Crystal; Symmetry; Theory; Result
ordered Sr0.5Ca0.5Ni2Sn; No. 187; DFT-PBEsol; compression modulus 68 GPa
Ti5C4N; No. 166; DFT-PBEsol; density of states within about 0.4 eV of the Fermi energy 0.224 states/eV per atom